Simulation summary

We ran r2SCAN on Ag2Mg2SeO6 [C2/m] and found that its EFG tensor eigenvalue V_zz for Se is -8.20 ×10²¹ V/m² and its η of the EFG at Se is 0.02.
When NiZn3 [Pm-3m] is calculated with r2SCAN, the EFG tensor eigenvalue V_zz for Ni is 0.00 ×10²¹ V/m², the EFG tensor eigenvalue V_zz for Zn is 2.31 ×10²¹ V/m², the η of the EFG at Zn is 0.00, the abs(C_Q) for Zn is 6.83 MHz and the highest-frequency Zn NQR line is 2.05 MHz.
When BaCeO3 [Pm-3m] is calculated with r2SCAN, the EFG tensor eigenvalue V_zz for Ba is 0.00 ×10²¹ V/m², the EFG tensor eigenvalue V_zz for Ce is 0.00 ×10²¹ V/m², the EFG tensor eigenvalue V_zz for O is -2.17 ×10²¹ V/m², the η of the EFG at O is 0.00, the abs(C_Q) for O is 1.34 MHz and the highest-frequency O NQR line is 0.403 MHz.
When layered Li2MnO3 [C2/m] is calculated with r²SCAN+U, the EFG tensor eigenvalue V_zz for Mn is 0.53 ×10²¹ V/m², the η of the EFG at Mn is 0.23, the abs(C_Q) for Mn is 4.25 MHz and the highest-frequency Mn NQR line is 1.26 MHz.
We ran r2SCAN on Ba2NiPd3Sb4 [P-4m2] and found that its EFG tensor eigenvalue V_zz for Ba is 1.77 ×10²¹ V/m², its η of the EFG at Ba is 0.31, its abs(C_Q) for Ba is 10.1 MHz, its highest-frequency Ba NQR line is 5.12 MHz, its EFG tensor eigenvalue V_zz for Ni is -0.93 ×10²¹ V/m² and its η of the EFG at Ni is 0.00.
When Ca5MnN5 [Pbcm] is calculated with r2SCAN, the EFG tensor eigenvalue V_zz for Mn is -0.77 ×10²¹ V/m², the η of the EFG at Mn is 0.59, the abs(C_Q) for Mn is 6.11 MHz and the highest-frequency Mn NQR line is 1.73 MHz.
We ran r²SCAN+rVV10 on EuPSe3 [P21/c] and found that its EFG tensor eigenvalue V_zz for Eu is -4.07 ×10²¹ V/m², its η of the EFG at Eu is 0.70, its abs(C_Q) for Eu is 88.9 MHz, its highest-frequency Eu NQR line is 24.7 MHz, its EFG tensor eigenvalue V_zz for P is 0.49 ×10²¹ V/m² and its η of the EFG at P is 0.77.
We ran r2SCAN on LaAsS [I4/mmm] and found that its EFG tensor eigenvalue V_zz for La is 3.88 ×10²¹ V/m², its η of the EFG at La is 0.00, its abs(C_Q) for La is 19.3 MHz, its highest-frequency La NQR line is 4.14 MHz, its EFG tensor eigenvalue V_zz for As is -36.5 ×10²¹ V/m² and its η of the EFG at As is 0.17.